{"compound": "CuScSSe(100)", "space_group": "C2/m, monoclinic", "system": "6.2 Å thick", "method": "DFT-r2SCAN", "surface energy [J/m2]": 0.37}